Relaxed structures from a DFT study of interstitial H near the interface of GeO2 on Ge(001)

They can include metastable forms and reference structures, such as a clean host or a free molecule. Learned potentials proposed many of the starting structures, and made any amorphous part.

A periodic cell (Ge124H7O63, charge +1), relaxed in r2SCAN:
194
Lattice="11.3532 0 0 0 11.3532 0 0.4811 -0.3806 28.5721" pbc="T T T"
H 4.373 9.284 0.041
O 5.107 4.754 0.075
O 5.892 0.673 0.531
O 3.183 2.852 0.805
O 8.586 8.249 0.789
H 11.187 5.485 1.087
Ge 7.309 1.474 1.254
Ge 2.042 7.436 1.264
Ge 9.785 9.499 1.287
Ge 1.974 1.681 1.409
Ge 4.308 4.03 1.512
Ge 3.859 9.185 1.459
Ge 10.223 4.409 1.596
Ge 7.475 7.182 1.722
Ge 0.215 8.413 2.635
Ge 8.654 11.243 2.611
Ge 2.979 5.66 2.733
Ge 3.055 11.2 2.673
Ge 0.221 2.771 2.78
Ge 5.957 2.811 2.819
Ge 5.724 8.416 2.871
Ge 8.74 5.618 3.06
Ge 4.51 1.268 4.131
Ge 10.098 1.288 4.096
Ge 1.538 9.898 4.134
Ge 7.213 9.92 4.149
Ge 1.595 4.228 4.198
Ge 7.264 4.183 4.338
Ge 4.415 6.931 4.28
Ge 10.239 7.082 4.266
Ge 3.054 2.742 5.528
Ge 8.728 2.707 5.609
Ge 2.972 8.443 5.577
Ge 8.693 8.497 5.559
Ge 0.135 11.27 5.59
Ge 5.866 -0.071 5.653
Ge 0.223 5.607 5.681
Ge 5.824 5.571 5.725
Ge 1.594 1.349 6.963
Ge 10.125 4.159 7.031
Ge 7.291 7.056 7.008
Ge 4.418 9.838 7.013
Ge 10.084 9.869 7.048
Ge 7.298 1.329 7.062
Ge 4.412 4.118 7.075
Ge 1.621 7.027 7.078
Ge 2.994 -0.078 8.397
Ge 0.2 2.746 8.437
Ge 8.687 5.602 8.408
Ge 5.853 8.435 8.443
Ge 8.688 -0.083 8.496
Ge 5.862 2.728 8.472
Ge 3.019 5.578 8.487
Ge 0.155 8.427 8.453
Ge 7.279 4.195 9.842
Ge 1.601 9.849 9.836
Ge 4.405 1.309 9.853
Ge 10.14 1.335 9.882
Ge 1.588 4.152 9.899
Ge 4.463 7 9.883
Ge 10.086 6.993 9.867
Ge 7.249 9.846 9.899
Ge 8.715 2.801 11.248
Ge 0.204 -0.115 11.279
Ge 5.782 -0.106 11.291
Ge 3.025 2.726 11.308
Ge 5.858 5.561 11.3
Ge 11.502 5.575 11.287
Ge 3.027 8.445 11.262
Ge 8.668 8.405 11.3
Ge 7.211 1.406 12.578
Ge 1.598 7.013 12.644
Ge 1.633 1.262 12.724
Ge 4.431 4.158 12.741
Ge 10.11 4.168 12.75
Ge 7.241 6.984 12.73
Ge 10.134 9.818 12.685
Ge 4.389 9.838 12.776
Ge 8.626 -0.032 13.892
Ge 11.574 2.687 14.088
Ge 2.972 5.601 14.093
Ge 11.587 8.39 14.127
Ge 5.858 2.727 14.152
Ge 8.682 5.612 14.161
Ge 5.785 8.372 14.16
Ge 2.995 -0.118 14.282
Ge 7.316 9.865 15.327
Ge 10.066 1.246 15.373
Ge 1.632 4.114 15.5
Ge 7.26 4.183 15.57
Ge 4.275 7.016 15.632
Ge 10.186 6.966 15.566
Ge 4.53 1.257 15.658
Ge 1.555 9.771 15.737
Ge 9.168 8.942 16.581
Ge 10.888 10.766 16.732
Ge 8.947 2.889 16.768
Ge 3.341 3.02 16.922
Ge 11.356 5.261 16.893
Ge 5.636 5.456 16.908
Ge 6.018 11.113 16.926
O 10.111 4.08 17.327
Ge 2.935 8.375 17.294
O 4.494 4.237 17.535
H 6.895 0.603 17.849
H 0.588 5.623 18.236
O 6.361 6.405 18.234
O 8.402 8.807 18.191
O 8.438 2.167 18.315
O 10.807 0.152 18.364
O 2.565 2.424 18.407
Ge 4.679 9.698 18.404
O 2.093 7.385 18.591
O 3.898 11.054 19.257
O 10.66 7.446 19.366
O 6.691 3.877 19.589
Ge 9.19 8.377 19.685
O 5.467 8.717 19.673
O 1.105 9.684 19.663
Ge 8.223 3.029 19.805
Ge 6.339 7.204 19.793
Ge 0.948 7.95 19.804
Ge 11.09 10.753 19.904
Ge 2.618 2.978 20.058
O 9.595 4.033 20.177
O 3.792 4.252 20.29
O 1.089 3.73 20.411
O 7.944 7.472 20.486
O 9.728 9.823 20.53
Ge 5.46 4.391 20.742
Ge 3.965 0.208 20.909
O 11.577 0.66 20.974
O 5.677 6.106 21.016
O 2.994 1.645 21.136
O 8.037 1.908 21.134
O 5.631 0.561 21.332
Ge 10.941 3.868 21.275
O 1.223 7.545 21.492
O 3.446 10.246 21.926
Ge 6.563 1.838 22.06
O 5.718 3.382 22.165
O 10.877 5.356 22.153
O 10.679 2.706 22.54
Ge 11.248 1.068 22.635
O 5.667 8.429 22.57
Ge 0.429 6.671 22.793
O 10.031 -0.004 23.236
Ge 4.382 9.489 23.183
O 1.313 0.962 23.65
O 6.989 1.473 23.699
H 3.772 3.186 23.67
O 7.671 6.409 23.73
O 10.456 7.447 23.699
Ge 6.085 7.18 23.751
O 2.877 3.461 23.91
O 4.674 6.123 23.944
O 1.677 6.205 23.923
O 3.199 8.577 24.089
O 5.013 10.799 24.172
Ge 3.18 6.882 24.54
Ge 6.57 0.065 24.622
Ge 9.186 6.698 24.646
O 7.922 10.291 24.648
Ge 1.901 2.25 24.685
Ge 9.546 10.956 24.853
O 0.441 3.072 25.187
O 5.987 8.244 25.165
O 9.736 5.178 25.418
O 10.579 9.716 25.478
O 9.566 1.031 25.869
O 2.85 1.453 25.921
O 8.702 7.676 26.038
Ge 11.013 4.192 26.244
O 6.45 0.681 26.261
O 3.096 6.705 26.284
Ge 7.056 8.069 26.51
H 8.984 0.955 26.643
O 1.759 10.123 26.553
H 8.494 4.885 26.734
Ge 11.551 9.407 26.876
O 11.786 7.681 26.952
Ge 2.653 0.166 27.073
O 0.92 5.034 27.147
O 6.384 6.622 27.249
Ge 1.745 6.588 27.414
O 6.882 9.485 27.513
Ge 5.942 -0.362 27.554
O 8.214 4.51 27.608
O 4.202 10.862 27.555
Ge 9.615 3.303 28.133
O 1.747 0.767 28.45
O 8.663 1.827 28.397
O 10.764 9.931 28.355
Ge 6.884 5.536 28.51

A periodic cell (Ge124H7O63, charge +1), relaxed in r2SCAN:
194
Lattice="11.3532 0 0 0 11.3532 0 0.4811 -0.3806 28.5721" pbc="T T T"
O 5.032 4.748 0.079
H 4.313 9.298 0.051
O 5.731 0.525 0.57
O 3.154 2.794 0.802
O 8.564 8.211 0.76
H 11.078 5.322 0.914
Ge 2.022 7.421 1.266
Ge 9.764 9.444 1.273
Ge 7.107 1.288 1.381
Ge 1.977 1.612 1.438
Ge 4.253 4.012 1.494
Ge 3.845 9.155 1.482
Ge 10.152 4.296 1.568
Ge 7.439 7.104 1.643
Ge 0.189 8.379 2.639
Ge 8.632 11.155 2.642
Ge 2.931 5.627 2.731
Ge 3.043 11.154 2.72
Ge 0.189 2.7 2.763
Ge 5.721 8.343 2.845
Ge 5.867 2.795 2.855
Ge 8.716 5.586 3.021
Ge 10.062 1.249 4.103
Ge 4.468 1.229 4.179
Ge 1.544 4.189 4.185
Ge 7.169 9.848 4.163
Ge 1.505 9.857 4.15
Ge 7.253 4.153 4.325
Ge 4.387 6.893 4.269
Ge 10.211 7.032 4.253
Ge 3.005 2.716 5.539
Ge 8.699 2.676 5.612
Ge 2.951 8.405 5.579
Ge 8.671 8.445 5.56
Ge 0.102 11.232 5.598
Ge 5.799 5.534 5.712
Ge 0.193 5.572 5.681
Ge 5.849 11.241 5.669
Ge 1.556 1.32 6.972
Ge 10.097 4.129 7.035
Ge 7.262 7.017 7.008
Ge 4.39 9.806 7.02
Ge 10.055 9.828 7.05
Ge 7.278 1.296 7.069
Ge 4.385 4.091 7.071
Ge 1.598 6.991 7.076
Ge 2.97 -0.101 8.399
Ge 0.174 2.723 8.446
Ge 8.663 5.576 8.412
Ge 5.834 8.408 8.445
Ge 8.672 -0.113 8.501
Ge 5.838 2.703 8.469
Ge 3.001 5.554 8.489
Ge 11.491 8.398 8.453
Ge 7.256 4.172 9.842
Ge 1.581 9.827 9.836
Ge 4.383 1.291 9.854
Ge 10.119 1.311 9.888
Ge 1.571 4.131 9.9
Ge 4.443 6.979 9.885
Ge 10.067 6.971 9.867
Ge 7.231 9.821 9.902
Ge 8.697 2.785 11.249
Ge 0.192 -0.131 11.281
Ge 5.768 -0.12 11.287
Ge 3.011 2.714 11.312
Ge 5.844 5.546 11.301
Ge 11.488 5.56 11.286
Ge 3.013 8.432 11.262
Ge 8.657 8.387 11.304
Ge 7.193 1.395 12.578
Ge 1.584 7.003 12.641
Ge 1.618 1.253 12.725
Ge 4.418 4.153 12.746
Ge 10.096 4.157 12.748
Ge 7.232 6.965 12.733
Ge 10.123 9.807 12.688
Ge 4.378 9.83 12.773
Ge 8.618 -0.034 13.887
Ge 11.563 2.685 14.09
Ge 2.964 5.608 14.096
Ge 11.581 8.381 14.129
Ge 5.849 2.726 14.154
Ge 8.676 5.599 14.169
Ge 5.781 8.367 14.151
Ge 2.989 -0.118 14.277
Ge 7.311 9.862 15.316
Ge 10.053 1.247 15.374
Ge 1.623 4.119 15.497
Ge 7.26 4.167 15.582
Ge 4.277 7.028 15.63
Ge 10.179 6.962 15.57
Ge 4.517 1.265 15.656
Ge 1.559 9.77 15.726
Ge 9.167 8.948 16.572
Ge 10.893 10.766 16.713
Ge 8.942 2.875 16.803
Ge 6.029 -0.217 16.903
Ge 3.337 3.041 16.92
Ge 11.351 5.261 16.901
Ge 5.643 5.468 16.898
O 10.1 4.086 17.329
Ge 2.964 8.413 17.294
O 4.498 4.254 17.527
H 6.922 0.639 17.799
H 0.589 5.623 18.242
O 6.376 6.44 18.204
O 8.411 8.837 18.187
O 10.827 0.168 18.335
O 8.464 2.159 18.361
O 2.537 2.486 18.404
Ge 4.712 9.748 18.414
O 2.115 7.414 18.572
O 3.999 -0.239 19.298
O 10.691 7.495 19.336
O 6.757 3.927 19.587
Ge 9.219 8.415 19.675
O 5.522 8.764 19.659
O 1.144 9.729 19.651
Ge 8.262 3.039 19.848
Ge 6.378 7.244 19.761
Ge 0.978 7.993 19.785
Ge 11.121 10.793 19.885
Ge 2.642 3.007 20.064
O 9.659 4.02 20.186
O 3.87 4.225 20.296
O 1.155 3.806 20.479
O 7.98 7.491 20.467
O 9.76 9.862 20.512
Ge 5.528 4.449 20.741
O 11.588 0.726 20.934
Ge 4.005 0.275 20.952
O 5.681 6.174 20.981
O 2.921 1.627 21.094
O 8.057 1.954 21.206
Ge 10.985 3.902 21.312
O 5.631 0.705 21.441
O 1.263 7.586 21.465
O 3.505 10.315 21.978
O 10.899 5.416 22.139
Ge 6.59 1.968 22.16
O 5.885 3.57 22.216
Ge 11.301 1.083 22.615
O 10.726 2.726 22.573
O 5.691 8.491 22.589
Ge 0.431 6.753 22.77
O 10.133 -0.057 23.187
Ge 4.442 9.568 23.237
O 3.466 2.833 23.635
O 10.444 7.587 23.591
O 1.326 0.978 23.693
O 7.703 6.445 23.669
Ge 6.115 7.207 23.73
O 6.995 1.609 23.814
O 4.666 6.181 23.926
O 1.696 6.311 23.904
H 3.931 3.596 24
O 3.247 8.681 24.153
O 5.057 10.86 24.268
Ge 3.195 6.981 24.543
Ge 2.13 2.249 24.582
Ge 9.237 6.739 24.566
O 7.951 10.393 24.584
Ge 6.61 0.153 24.678
Ge 9.579 -0.299 24.826
O 1.016 3.57 24.837
O 10.037 5.257 25.071
O 6.04 8.236 25.167
O 10.446 9.733 25.541
H 9.602 0.968 25.661
Ge 11.263 4.344 25.916
O 8.731 7.59 26.031
O 2.778 1.563 26.057
O 3.104 6.716 26.276
O 6.565 0.66 26.39
O 1.661 10.221 26.414
Ge 7.089 7.974 26.517
O 10.383 3.039 26.742
O 0.462 7.733 26.921
Ge 11.516 9.443 26.862
Ge 2.636 0.151 27.049
O 0.857 5.112 27.181
O 6.345 6.593 27.278
Ge 1.75 6.629 27.408
O 4.188 10.737 27.356
O 6.916 9.414 27.509
Ge 5.907 10.855 27.544
H 7.827 1.521 27.565
O 8.107 4.381 27.585
Ge 9.38 3.326 28.148
O 8.408 1.695 28.346
Ge 6.922 5.407 28.428
O 10.775 9.926 28.383
O 1.79 0.581 28.516

A periodic cell (Ge124H7O63, charge +1), relaxed in r2SCAN:
194
Lattice="11.3532 0 0 0 11.3532 0 0.4811 -0.3806 28.5721" pbc="T T T"
H 4.336 9.307 0.039
O 5.139 4.72 0.072
O 5.775 0.584 0.568
O 3.174 2.838 0.792
O 8.594 8.24 0.772
H 11.141 5.429 0.964
Ge 7.186 1.372 1.319
Ge 2.033 7.452 1.274
Ge 9.78 9.495 1.296
Ge 1.983 1.662 1.426
Ge 4.304 4.015 1.5
Ge 3.856 9.191 1.468
Ge 10.229 4.382 1.594
Ge 7.479 7.166 1.69
Ge 0.2 8.409 2.648
Ge 8.617 11.204 2.634
Ge 2.968 5.648 2.715
Ge 3.051 11.19 2.7
Ge 0.219 2.744 2.784
Ge 5.906 2.781 2.851
Ge 5.723 8.392 2.856
Ge 8.732 5.602 3.04
Ge 10.073 1.271 4.093
Ge 1.524 9.888 4.145
Ge 4.481 1.252 4.171
Ge 1.587 4.218 4.192
Ge 7.199 9.881 4.167
Ge 7.253 4.165 4.326
Ge 4.404 6.916 4.267
Ge 10.226 7.061 4.263
Ge 3.028 2.731 5.544
Ge 8.715 2.696 5.607
Ge 2.965 8.429 5.574
Ge 8.68 8.468 5.568
Ge 0.115 11.26 5.591
Ge 0.214 5.593 5.679
Ge 5.814 5.557 5.714
Ge 5.857 11.259 5.665
Ge 1.569 1.339 6.97
Ge 10.113 4.146 7.029
Ge 7.275 7.036 7.01
Ge 4.405 9.823 7.018
Ge 10.071 9.853 7.046
Ge 7.289 1.316 7.062
Ge 4.401 4.11 7.072
Ge 1.612 7.015 7.074
Ge 2.98 -0.087 8.394
Ge 0.183 2.737 8.442
Ge 8.676 5.589 8.406
Ge 0.148 8.417 8.449
Ge 5.843 8.422 8.444
Ge 8.68 -0.095 8.496
Ge 5.851 2.719 8.467
Ge 3.01 5.571 8.485
Ge 4.394 1.302 9.847
Ge 7.269 4.185 9.838
Ge 1.591 9.842 9.831
Ge 10.127 1.326 9.884
Ge 1.579 4.145 9.894
Ge 4.452 6.992 9.883
Ge 10.076 6.985 9.86
Ge 7.239 9.837 9.897
Ge 8.701 2.794 11.246
Ge 0.198 -0.121 11.274
Ge 5.773 -0.11 11.284
Ge 3.018 2.722 11.302
Ge 5.851 5.554 11.295
Ge 11.492 5.57 11.28
Ge 3.019 8.443 11.258
Ge 8.662 8.398 11.295
Ge 7.197 1.403 12.575
Ge 1.587 7.012 12.632
Ge 1.626 1.259 12.717
Ge 4.423 4.156 12.735
Ge 10.1 4.164 12.742
Ge 7.236 6.976 12.724
Ge 10.128 9.815 12.678
Ge 4.381 9.838 12.77
Ge 8.622 -0.03 13.879
Ge 11.566 2.686 14.078
Ge 2.964 5.606 14.078
Ge 5.78 8.37 14.146
Ge 11.581 8.386 14.119
Ge 5.845 2.726 14.151
Ge 8.676 5.606 14.159
Ge 2.99 -0.114 14.276
Ge 7.313 9.865 15.306
Ge 10.061 1.247 15.364
Ge 1.625 4.12 15.482
Ge 7.256 4.173 15.568
Ge 4.272 7.018 15.615
Ge 10.181 6.964 15.561
Ge 4.515 1.267 15.663
Ge 1.553 9.771 15.72
Ge 9.162 8.943 16.563
Ge 10.886 10.762 16.712
Ge 8.947 2.884 16.773
Ge 3.321 3.042 16.921
Ge 11.354 5.261 16.887
Ge 5.631 5.458 16.889
Ge 6.026 11.125 16.9
O 10.104 4.087 17.321
Ge 2.946 8.391 17.275
O 4.483 4.253 17.531
H 6.911 0.613 17.817
H 0.593 5.618 18.229
O 6.361 6.436 18.192
O 8.396 8.817 18.173
O 10.816 0.148 18.342
O 8.462 2.159 18.324
O 2.481 2.506 18.391
Ge 4.695 9.719 18.382
O 2.094 7.405 18.567
O 3.942 11.089 19.229
O 10.664 7.466 19.341
O 6.721 3.904 19.55
Ge 9.189 8.388 19.665
O 5.49 8.746 19.65
O 1.112 9.702 19.685
Ge 8.234 3.029 19.81
Ge 6.345 7.224 19.756
Ge 0.952 7.966 19.782
Ge 11.085 10.766 19.891
Ge 2.593 2.985 20.065
O 9.611 4.03 20.19
O 3.828 4.195 20.298
O 1.112 3.782 20.517
O 7.949 7.47 20.46
O 9.722 9.833 20.51
Ge 5.495 4.412 20.715
Ge 3.957 0.235 20.888
O 11.528 0.699 20.95
O 5.65 6.136 20.962
O 2.869 1.58 21.061
O 8.028 1.905 21.133
O 5.589 0.67 21.345
Ge 10.927 3.87 21.323
O 1.237 7.513 21.455
O 3.47 10.241 21.88
Ge 6.564 1.905 22.088
O 5.864 3.513 22.175
O 10.853 5.351 22.223
Ge 11.213 1.053 22.625
O 10.622 2.689 22.567
O 5.673 8.433 22.554
Ge 0.434 6.689 22.776
O 10.048 -0.079 23.209
Ge 4.4 9.514 23.155
O 3.355 2.866 23.572
O 1.248 0.974 23.691
O 6.992 1.516 23.722
O 7.692 6.43 23.706
Ge 6.096 7.186 23.733
O 10.478 7.515 23.666
O 4.665 6.141 23.939
O 1.7 6.244 23.904
H 3.878 3.574 23.968
O 3.207 8.629 24.078
O 5 10.828 24.149
Ge 3.187 6.947 24.535
Ge 6.544 0.1 24.627
Ge 2.058 2.256 24.555
Ge 9.214 6.747 24.61
O 7.898 10.338 24.627
O 0.919 3.575 24.799
Ge 9.508 -0.303 24.861
O 5.986 8.242 25.149
O 9.844 5.244 25.356
O 10.451 9.764 25.549
H 9.498 0.967 25.686
O 2.739 1.591 26.022
Ge 11.252 4.327 25.967
O 8.701 7.661 26.029
O 6.407 0.693 26.273
O 3.105 6.725 26.274
O 1.678 10.236 26.442
Ge 7.055 8.061 26.494
H 8.589 4.805 26.741
O 10.415 2.995 26.786
O 0.465 7.745 26.895
Ge 11.524 9.463 26.864
Ge 2.619 0.204 27.061
O 0.879 5.118 27.181
O 6.395 6.592 27.213
Ge 1.753 6.654 27.413
O 6.852 9.468 27.501
O 4.161 10.828 27.463
Ge 5.902 10.971 27.54
O 8.238 4.444 27.592
Ge 9.493 3.153 28.265
O 10.81 9.94 28.396
O 1.749 0.692 28.499
O 8.511 1.729 28.485
Ge 6.909 5.508 28.47

A periodic cell (Ge124H7O63, charge -1), relaxed in r2SCAN:
194
Lattice="11.3532 0 0 0 11.3532 0 0.4811 -0.3806 28.5721" pbc="T T T"
O 5.04 4.844 0.128
H 4.415 9.228 0.061
O 5.833 0.563 0.597
O 3.203 2.819 0.833
O 8.613 8.203 0.807
H 11.184 5.412 1.03
Ge 7.258 1.347 1.315
Ge 2.072 7.404 1.268
Ge 9.811 9.444 1.302
Ge 2.002 1.634 1.417
Ge 4.326 4.016 1.52
Ge 10.214 4.334 1.512
Ge 3.902 9.133 1.477
Ge 7.488 7.081 1.661
Ge 0.239 8.364 2.649
Ge 8.651 11.16 2.643
Ge 0.219 2.731 2.746
Ge 3.09 11.154 2.678
Ge 5.961 2.766 2.832
Ge 2.982 5.617 2.751
Ge 5.772 8.328 2.859
Ge 8.784 5.566 3.023
Ge 4.524 1.23 4.144
Ge 10.112 1.239 4.082
Ge 1.565 9.855 4.136
Ge 1.59 4.173 4.19
Ge 7.229 9.835 4.165
Ge 7.301 4.145 4.32
Ge 4.436 6.883 4.281
Ge 10.259 7.019 4.262
Ge 3.059 2.698 5.527
Ge 8.749 2.661 5.6
Ge 2.999 8.4 5.578
Ge 8.718 8.431 5.564
Ge 0.154 11.229 5.582
Ge 5.853 5.52 5.715
Ge 0.24 5.556 5.685
Ge 5.89 11.23 5.651
Ge 1.609 1.305 6.964
Ge 10.142 4.11 7.031
Ge 7.313 7.002 7.01
Ge 4.441 9.796 7.014
Ge 10.108 9.82 7.04
Ge 7.323 1.281 7.055
Ge 4.434 4.072 7.065
Ge 1.646 6.979 7.073
Ge 0.221 2.703 8.439
Ge 8.708 5.554 8.41
Ge 0.182 8.384 8.448
Ge 5.88 8.392 8.441
Ge 3.016 11.234 8.394
Ge 5.885 2.683 8.463
Ge 3.049 5.537 8.482
Ge 8.716 11.225 8.492
Ge 4.43 1.27 9.848
Ge 7.301 4.149 9.839
Ge 1.627 9.808 9.831
Ge 10.165 1.292 9.882
Ge 1.615 4.113 9.893
Ge 4.489 6.96 9.881
Ge 10.11 6.952 9.861
Ge 7.277 9.803 9.896
Ge 8.74 2.761 11.246
Ge 5.811 -0.144 11.285
Ge 3.053 2.691 11.304
Ge 5.888 5.522 11.296
Ge 11.528 5.538 11.282
Ge 3.055 8.409 11.259
Ge 8.699 8.365 11.3
Ge 0.235 11.2 11.276
Ge 7.237 1.367 12.575
Ge 1.622 6.981 12.637
Ge 1.661 1.23 12.721
Ge 4.46 4.125 12.737
Ge 10.137 4.131 12.745
Ge 7.272 6.942 12.73
Ge 10.167 9.783 12.681
Ge 4.418 9.805 12.772
Ge 8.663 -0.063 13.884
Ge 0.247 2.654 14.088
Ge 5.888 2.694 14.147
Ge 2.998 5.573 14.082
Ge 0.268 8.36 14.129
Ge 8.717 5.573 14.165
Ge 5.815 8.337 14.151
Ge 3.026 -0.144 14.278
Ge 7.356 9.828 15.309
Ge 10.096 1.212 15.377
Ge 1.665 4.086 15.491
Ge 7.298 4.136 15.57
Ge 10.222 6.933 15.567
Ge 4.3 6.987 15.62
Ge 4.561 1.233 15.657
Ge 1.591 9.749 15.735
Ge 9.202 8.908 16.575
Ge 10.918 10.732 16.739
Ge 8.981 2.846 16.793
Ge 3.367 3 16.922
Ge 11.397 5.233 16.898
Ge 5.67 5.426 16.879
Ge 6.071 11.093 16.898
O 10.141 4.06 17.309
Ge 2.988 8.376 17.289
O 4.522 4.222 17.521
H 6.959 0.591 17.802
H 0.628 5.604 18.24
O 6.41 6.421 18.155
O 8.43 8.777 18.176
O 8.493 2.125 18.336
O 10.811 0.126 18.352
O 2.537 2.434 18.376
Ge 4.75 9.689 18.389
O 2.121 7.432 18.588
O 3.992 11.048 19.227
O 10.719 7.479 19.334
O 6.791 3.887 19.555
O 5.56 8.711 19.636
Ge 6.387 7.173 19.743
Ge 9.225 8.357 19.677
O 1.114 9.742 19.707
Ge 8.288 2.988 19.841
Ge 0.991 8.003 19.821
Ge 11.069 10.786 19.936
Ge 2.627 2.9 20.065
O 9.684 3.967 20.173
O 3.893 4.078 20.276
O 7.995 7.395 20.439
O 1.155 3.728 20.454
O 9.711 9.816 20.513
Ge 5.544 4.355 20.718
Ge 4.008 0.187 20.898
O 5.636 6.092 20.905
O 11.425 0.751 20.971
O 2.848 1.476 21.039
O 8.079 1.875 21.164
O 5.628 0.724 21.256
Ge 10.999 3.85 21.326
O 1.305 7.565 21.479
O 3.582 10.157 21.852
Ge 6.611 1.873 22.128
O 10.95 5.414 22.056
O 5.941 3.501 22.188
O 10.71 2.74 22.621
O 5.757 8.37 22.577
Ge 11.145 1.037 22.697
Ge 0.482 6.703 22.783
Ge 4.495 9.468 23.171
O 9.987 -0.039 23.312
O 1.289 0.928 23.62
O 3.432 2.748 23.584
O 10.51 7.547 23.598
O 7.779 6.419 23.737
O 6.983 1.493 23.759
Ge 6.186 7.162 23.798
O 1.768 6.222 23.874
O 4.742 6.121 23.971
H 4.056 3.297 24.074
O 3.284 8.598 24.085
O 5.087 10.812 24.101
Ge 3.248 6.913 24.54
Ge 2.112 2.142 24.552
Ge 9.319 6.743 24.63
Ge 6.65 0.027 24.663
O 7.976 10.291 24.737
O 1.06 3.501 24.877
O 10.143 5.266 25.113
Ge 9.582 -0.071 25.152
O 6.058 8.217 25.202
O 10.556 9.742 25.512
H 5.382 4.072 25.605
H 5.57 3.359 25.715
O 2.815 1.402 25.976
Ge 11.314 4.279 25.967
O 8.798 7.603 26.077
O 6.35 0.68 26.28
O 3.136 6.7 26.277
Ge 7.158 8.046 26.533
O 1.805 10.018 26.604
O 10.435 2.999 26.786
Ge 11.535 9.381 26.85
O 11.805 7.648 26.951
Ge 2.67 0.082 27.088
O 0.961 5.038 27.208
O 6.451 6.63 27.299
Ge 1.778 6.594 27.407
O 6.923 9.451 27.549
O 8.148 4.332 27.646
O 4.216 10.78 27.591
Ge 5.96 10.944 27.563
Ge 9.396 3.204 28.181
Ge 6.994 5.41 28.427
O 10.864 9.867 28.42
O 1.785 0.681 28.486
O 8.647 1.642 28.529
